cubic perovskite barium ruthenate was studied in SevenNet-0 (machine-learned potential), where its shear modulus (Hill average) equals 53.20 GPa, its Young's modulus (Hill average) equals 141.6 GPa, its elastic constant C11 equals 186.8 GPa, its elastic constant C12 equals 115.2 GPa, its elastic constant C44 equals 69.44 GPa and its Poisson's ratio (Hill average) equals 0.330.